formula; symmetry; functional; mean Bader charge (Ba) [e]; mean Bader charge (Ag) [e]; mean Bader charge (Al) [e]
BaAg2Al3; C2/m; r²SCAN; 1.22; -1.66; 0.70